First-principles data

| Formula | Symmetry | Case | Method | Remark | ¹⁷O A-tensor eigenvalue of smallest magnitude [MHz] | Oxygen-17 hyperfine interaction tensor eigenvalue with the middle absolute value [MHz] | Largest-magnitude principal value of the ¹⁷O hyperfine tensor [MHz] | Core-polarisation term of the isotropic ¹⁷O HFCC [MHz] |
|---|---|---|---|---|---|---|---|---|
| alpha-Al2O3 | - | complex of a chlorine-for-oxygen substitution and a calcium-for-aluminum substitution, charge +1, spin 1/2, about C1 symmetry, nucleus: O with 4 Al at 1.84 to 1.98 Å, 2.76 Å from the atom with the most spin | HSE06 | - | 0.41 | 0.44 | -12.6 | 3.41 |
| monoclinic ZrO2 | P21/c | Ga on Zr's site, charge +2, spin 3/2, about C1 symmetry, nucleus: O with 3 Zr at 2.18 to 2.24 Å, 2.62 Å from the atom with the most spin | HSE06 | a lower, rearranged state exists | 24.4 | 24.9 | -97.2 | 34.8 |
| baddeleyite-type HfO2 | - | complex of a nitrogen-for-oxygen substitution and a barium-for-hafnium substitution, charge +2, spin 1/2, on the O site with 3 Hf at a mean 2.08 Å, about C1 symmetry, nucleus: O with 3 Hf at 2.06 to 2.10 Å, 2.53 Å from the atom with the most spin | HSE06 | - | -1.66 | -1.89 | -14.9 | 3.37 |